First-principles data

[r²SCAN] orthorhombic Lu2Te3 (space group Fddd, orthorhombic): volume = 33 Å³/atom
[r²SCAN] hexagonal Al3PtTa2 (space group P63/mmc, hexagonal): volume = 15 Å³/atom
[r²SCAN] KSc2Ti6C8 (space group Cmmm): volume = 14 Å³/atom
[r²SCAN] monoclinic AlBe10Cl3F20 (space group C2, monoclinic): volume = 15 Å³/atom